Compound; Case; Functional; Remark; Result
hydroxylated tetragonal SrTiO3(001), SrO-ended, with 3.3 OH that bridge two Sr and 3.3 lattice OH per nm²; etch step *Sr + *OH + HF(g) + HF(g) → *Sr-F + HF(g) + H2O(g) (HF turning OH into H2O, with a second HF as the proton's relay, with its F going to Sr), 1.21 nm² cell; ωB97M-V//r2SCAN+rVV10; "not checked against measurements; a better way to the gas may need less; no saddle was found; other bonds change too; the surface is metastable, as it has a lower form"; highest overall barrier between any state and a later state, with the desorption step counted 2.80 eV
Ge(100)-2×1 with both atoms of every dimer capped by a single H; reaction Ge-H* + Ti(OiPr)4 → Ge-Ti(OiPr)3* + iPrOH (ligand exchange on a hydrogen-ended surface), lateral cell area of 1.28 nm²; r2SCAN+rVV10; "not checked against measurements; the saddle may be that of another motion"; energetic span δE, max(E_j − E_i) with state j after state i, desorption included 0.95 eV
(100) surface of HfF₄; ligand transfer F* + BBr3 → Br* + BFBr2, which hands Br to a top Hf atom (originally bonded to 6 F), A = 1.52 nm² per surface cell; ωB97M-V//r2SCAN+rVV10; "r2SCAN+rVV10 missed its lab check on barriers; a lower path may exist; a more strongly bound state lies off this path"; highest overall barrier between any state and a later state, with the desorption step counted 0.35 eV
α-cristobalite SiO₂(101) with 4.9 single Si-OH groups per nm²; reaction O-H* + CrCp2 → O-Cr(C5H5)* + CpH (first ligand exchange), lateral cell area of 1.63 nm²; rev-vdW-DF2//r2SCAN+rVV10; "r2SCAN+rVV10 missed its lab check on barriers; a spin crossing wasn't calculated; the path ends above the lowest product, and the step's own rise may be far lower"; energetic span δE, max(E_j − E_i) with state j after state i, desorption included 1.62 eV
H/Si(100)-(2×1) with one H at each end of every dimer; "reaction Si-H* + Cu(hfac)(vtms) → Si-Cu(vtms)* + Hhfac (ligand exchange on a hydrogen-ended surface; vtms = vinyltrimethylsilane), lateral cell size 1.18 nm²"; rev-vdW-DF2//r2SCAN+rVV10; not checked against measurements; overall barrier height including desorption, max(E_j − E_i) over all states i and later states j 1.39 eV
inward diffusion of H at the Si/Ti-terminated TiSi(210) surface; axes b < c < a, the most weakly bound atom of an adsorbed layer of 10.3 H atoms/nm² (10 per cell), with the others left on the surface, from its most stable site up to 2.15 Å deep to that 2.15 to 4.3 Å deep; rev-vdW-DF2; "not checked against measurements; the saddle leads to a state with another adatom moved"; "zero-point-exclusive overall barrier height 0.89 eV; zero-point energy (ZPE) contribution to the activation barrier 0 eV; attempt frequency at 300 °C 1e+13 s⁻¹"
inward diffusion of B on Mo/Si-terminated MoSi₂ (110) (tetragonal); 1.9 B/nm², most stable surface site → most stable subsurface site within the top 2.15 Å; RPBE on rescaled rev-vdW-DF2 geometries; "not checked against measurements; the highest saddle may be that of a move along the surface; the saddle leads to a state with a displaced host atom"; zero-point-exclusive overall barrier height 0.24 eV
hydroxylated α-Al2O3(0001), with 15.3 bridging OH per nm²; reaction O-H* + Sn(iPr)(NMe2)3 → O-Sn(iPr)(NMe2)2* + HNMe2 (first ligand exchange), 1.37 nm² cell; HSE06-D3(BJ)//r2SCAN+rVV10; "r2SCAN+rVV10 missed its lab check on barriers; includes a rearrangement after desorption; the saddle may be that of another motion"; overall barrier height including desorption, max(E_j − E_i) over all states i and later states j 0.77 eV
(111) surface of CdF₂; ligand transfer F* + SiHCl(CH3)2 → Cl* + SiHF(CH3)2, which hands Cl to a top Cd atom (originally bonded to 7 F), A = 1.50 nm² per surface cell; HSE06-D3(BJ)//r2SCAN+rVV10; "r2SCAN+rVV10 missed its lab check on barriers; a more strongly bound state lies off this path"; highest overall barrier between any state and a later state, with the desorption step counted 0.42 eV
outdiffusion of nitrogen at the TaSi₂(101̄2) surface with Si termination; adsorbate density 4.9 N nm⁻² (5/cell), subsurface-to-surface path of the weakest-bound atom between its lowest-energy sites, initial depth up to 2.15 Å, remaining adsorbates on the surface; RPBE on rescaled rev-vdW-DF2 geometries; not checked against measurements; zero-point-exclusive overall barrier height 0.40 eV
outdiffusion of nitrogen at the RuAl(100) surface with Al termination; θ_N = 5.6 nm⁻² (4 atoms/cell), least-bound atom, IS: lowest minimum at depth 2.15–4.3 Å, FS: lowest subsurface minimum at depth ≤ 2.15 Å, rest of the adlayer still adsorbed; rev-vdW-DF2; not checked against measurements; "zero-point-exclusive overall barrier height 1.80 eV; zero-point energy (ZPE) contribution to the activation barrier -0.03 eV"
inward diffusion of H at the Si-terminated C49-TiSi₂(021) surface; axes a < c < b, the most weakly bound atom of an adsorbed layer of 9.8 H atoms/nm² (8 per cell), with the others left on the surface, from its most stable site on the surface to that up to 2.37 Å deep; RPBE on rescaled rev-vdW-DF2 geometries; "not checked against measurements; the real surface would probably be partly covered by its own adatoms"; zero-point-exclusive overall barrier height 1.12 eV
InF3(01-12); ligand transfer F* + HBr → Br* + HF, which hands Br to a top In atom (originally bonded to 6 F), 1.17 nm² cell; r2SCAN+rVV10; "this method missed its lab check on barriers; a more strongly bound state lies off this path"; highest overall barrier between any state and a later state, with the desorption step counted 0.65 eV
H-covered GaN(0001)-(2×2) surface with N adatoms; reaction NH2(g) + H* → NH3(g) (abstraction by a radical) at a surface N adatom, lateral cell area of 1.05 nm²; rev-vdW-DF2//r2SCAN+rVV10; "r2SCAN+rVV10 missed its lab check on barriers; the products lie above the transition state; the saddle covers only part of the step; the saddle may be that of another motion; the surface has already gained unpaired spins"; energetic span δE, max(E_j − E_i) with state j after state i, desorption included 1.61 eV
a-Si₃N₄ (NH₂ areal density = 4.3 nm⁻², NH areal density = 4.3 nm⁻²); "etch step (*N)SiF3 + HF(g) + HF(g) → *NH + HF(g) + SiF4(g) (HF breaking the last Si-N back bond, with a second HF as the proton's relay; once the site has reacted with 2 HF), Si center with bond distances of 1.57, 1.58 and 1.59 Å to F and 1.68 Å to N before reaction, 1.68 Å bond cleaved, 1.16 nm² simulation cell"; rev-vdW-DF2//r2SCAN+rVV10; "r2SCAN+rVV10 missed its lab check on barriers; a barrierless path may exist; a better way to the gas may need less; a higher saddle may lie on the way; a proton is already shared or passed in the adsorbed state; its edge-sharing tetrahedra may be unusually reactive; one patch of a glass that a learned potential made; one site of one small amorphous model; the reference surface relaxed to a lower form; the saddle covers only a later part of the step; the surface is metastable, as it has a lower form"; maximum energy increase from any state to any later state along the reaction path, counting desorption 1.24 eV
penetration of atomic fluorine into the aluminum-terminated (100) surface of NiAl; 3 F adatoms per cell (4.5 per nm²), the least tightly bound one going from its lowest-energy absorbed state up to 2.15 Å deep to the lowest-energy one 2.15–4.3 Å deep, the rest staying on the surface; BEEF-vdW on rescaled rev-vdW-DF2 geometries; "not checked against measurements; metastable, as a structure with another adatom moved lies lower"; zero-point-exclusive overall barrier height 1.02 eV
O diffusion into the Co/Si-terminated CoSi(100) surface; 5.1 oxygen adatoms per square nanometer (4 per cell), all left on the surface but the most weakly bound, which moves from its best surface site to its best buried site no deeper than 2.15 Å; BEEF-vdW on rescaled rev-vdW-DF2 geometries; "not checked against measurements; the saddle leads to a state with another adatom moved"; zero-point-exclusive overall barrier height 1.89 eV
outward phosphorus transport at the (111)-oriented palladium surface; areal density 1.7 P atoms/nm², from the strongest binding site no more than 2.15 Å below the surface to the strongest one on it; r2SCAN+rVV10 on rescaled rev-vdW-DF2 geometries; not checked against measurements; zero-point-exclusive overall barrier height 1.31 eV
outward nitrogen transport at the (101̄1)-oriented ruthenium surface; 1.5 N atoms/nm², from the lowest-energy site at a depth of 2.15–4.3 Å to the lowest-energy site within 2.15 Å below the surface; BEEF-vdW on rescaled rev-vdW-DF2 geometries; the same calculation in rev-vdW-DF2 missed its lab check; zero-point-exclusive overall barrier height 1.08 eV
LaF3(0001); ligand transfer F* + GaCl3 → Cl* + GaFCl2, which hands Cl to a top La atom (originally bonded to 9 F), 1.33 nm² cell; rev-vdW-DF2//r2SCAN+rVV10; "r2SCAN+rVV10 missed its lab check on barriers; a higher saddle may lie on the way; a lower path may exist; a more strongly bound state lies off this path"; highest overall barrier between any state and a later state, with the desorption step counted 1.64 eV
outward diffusion of F at the N-terminated ε-TaN(101̄1) surface; 1.2 F atoms/nm², from the lowest-energy site at a depth of 2.15–4.3 Å to the lowest-energy site within 2.15 Å below the surface; BEEF-vdW on rescaled rev-vdW-DF2 geometries; "not checked against measurements; the saddle leads to a state with a displaced host atom"; zero-point-exclusive overall barrier height 2.32 eV
anatase TiO₂(001) with a terminal hydroxyl coverage of 4.7 OH/nm²; "reaction O-Ti(OiPr)3* → O-TiH(OiPr)2* + Me2C=O (β-hydride elimination; following O-H* + Ti(OiPr)4 → O-Ti(OiPr)3* + iPrOH; the grafted Ti is bonded to one O and one OH of the surface), lateral cell area of 1.28 nm²"; ωB97M-V//r2SCAN+rVV10; "not checked against measurements; the path ends above the lowest product, and the step's own rise may be far lower; the saddle may be that of another motion"; energetic span δE, max(E_j − E_i) with state j after state i, desorption included 2.51 eV
otherwise H-covered InN(0001); reaction SiH3* + H* → SiH4(g) (recombinative desorption) at two neighbouring top atoms (In-SiH3 and In-H), H on three top atoms in four, 1.30 nm² cell; HSE06-D3(BJ)//r2SCAN+rVV10; r2SCAN+rVV10 missed its lab check on barriers; energetic span δE, max(E_j − E_i) with state j after state i, desorption included 1.41 eV
non-crystalline Si₂N₂O with functional groups at areal densities of 1.7 nm⁻² (NH₂), 3.4 nm⁻² (OH) and 3.4 nm⁻² (NH); etch step (*N)(*O)2Si(NH2) + HF(g) + NH3(g) → (*N)(*O)SiF(NH2) + *OH + NH3(g) (HF breaking the Si-O back bond, with NH3 as the proton's relay), reacting Si: initial d(Si-O) = 1.63, 1.64 Å, d(Si-N) = 1.71, 1.72 Å, 1.63 Å bond broken, 1.18 nm² supercell; rev-vdW-DF2//r2SCAN+rVV10; "r2SCAN+rVV10 missed its lab check on barriers; a better way to the gas may need less; a higher saddle may lie on the way; a proton is already shared or passed in the adsorbed state; its edge-sharing tetrahedra may be unusually reactive; one patch of a glass that a learned potential made; one site of one small amorphous model; other bonds change too; the saddle covers only a later part of the step; the surface is metastable, as it has a lower form"; maximum energy increase from any state to any later state along the reaction path, counting desorption 1.40 eV
5-fold site on the ScF₃(100) surface; ligand transfer F* + SiCl2(CH3)2 → Cl* + SiFCl(CH3)2, which hands Cl to a top Sc atom (originally bonded to 5 F), A = 1.62 nm² per surface cell; r2SCAN+rVV10; "this method missed its lab check on barriers; a more strongly bound state lies off this path"; highest overall barrier between any state and a later state, with the desorption step counted 0.68 eV
B diffusion into the Cu(100) surface; 1.7 × 10¹⁴ B atoms/cm², migration from the most favorable site no deeper than 2.15 Å to the most favorable one 2.15–4.3 Å deep; r2SCAN+rVV10 on rescaled rev-vdW-DF2 geometries; "not checked against measurements; a host atom moved far off its site; metastable, as a structure with a displaced host atom lies lower; a whole plane shifted sideways, so it may depend on the slab's size"; zero-point-exclusive overall barrier height 0.98 eV
O diffusion into the Ni/Si-terminated NiSi(010) surface; axes b < a < c, 1.7 O atoms/nm², from its most stable site on the surface to that up to 2.15 Å deep; r2SCAN+rVV10 on rescaled rev-vdW-DF2 geometries; "not checked against measurements; a whole plane shifted sideways, so it may depend on the slab's size; a lower route may have been missed"; zero-point-exclusive overall barrier height 3.68 eV
α-AlF3(01-12) at its fivefold site; ligand transfer F* + SiCl3(CH3) → Cl* + SiFCl2(CH3), which hands Cl to a top Al atom (originally bonded to 5 F), 1.92 nm² cell; HSE06-D3(BJ)//r2SCAN+rVV10; "r2SCAN+rVV10 missed its lab check on barriers; a more strongly bound state lies off this path; the ligand ends on another atom"; highest overall barrier between any state and a later state, with the desorption step counted 0.64 eV
H diffusion into the Mo(100) surface; 15.1 hydrogen adatoms per square nanometer (12 per cell), all left on the surface but the most weakly bound, which moves from its best surface site to its best buried site no deeper than 2.15 Å; rev-vdW-DF2; not checked against measurements; "zero-point-exclusive overall barrier height 1.15 eV; zero-point energy (ZPE) contribution to the activation barrier 0.04 eV; attempt frequency at 300 °C 8.2e+12 s⁻¹"
outward diffusion of H at the Ni-terminated δ-Ni2Si(100) surface; axes b < a < c, the most weakly bound atom of an adsorbed layer of 9.6 H atoms/nm² (5 per cell), with the others left on the surface, from its most stable site up to 2.15 Å deep to that on the surface; BEEF-vdW on rescaled rev-vdW-DF2 geometries; not checked against measurements; zero-point-exclusive overall barrier height 0.32 eV
fluorinated (1̄11) surface of monoclinic HfO₂ with 18.3 F atoms per nm²; ligand transfer F* + Zn(CH3)2 → CH3* + ZnF(CH3), which hands CH3 to a top Hf atom (originally bonded to 5 F and 3 O), A = 1.31 nm² per surface cell; RPBE//r2SCAN+rVV10; "r2SCAN+rVV10 missed its lab check on barriers; a lower path may exist; a more strongly bound state lies off this path; the starting site has a lower form; the surface is metastable, as it has a lower form"; highest overall barrier between any state and a later state, with the desorption step counted 1.76 eV
outward diffusion of B at the Si/Ti-terminated Ti5Si3(0001) surface; 2.1 B atoms/nm², from its most stable site up to 2.15 Å deep to that on the surface; BEEF-vdW on rescaled rev-vdW-DF2 geometries; not checked against measurements; zero-point-exclusive overall barrier height 2.42 eV